DFT results

Q: What does r²SCAN ΔSCF on r²SCAN+rVV10 geometries give for a surface Hf atom (bonded to 6 O, and to O of the adsorbate; 1.1 Å below the adsorbate-free surface's top heavy atom) beside intact adsorbed H2O2 on hydroxylated monoclinic HfO2(001) surface (7.6 bridging OH/nm²) (adsorption density 0.95 nm⁻²) (remark: its lab check passed, but had no case like this; its calibration, in a metal, may not carry over; less sure for a transition metal in a compound)?
A: The Hf 4f7/2 binding energy (referenced to the vacuum level of the adsorbate-free surface, calibrated to one measured line) is 21.39 eV.